Calculated properties

tetragonal CrCo₃ (I4/mmm), +1% biaxial strain in the (001) plane by mBEEF (remark: doubtful) → total magnetic moment per atom 0.53 μB per atom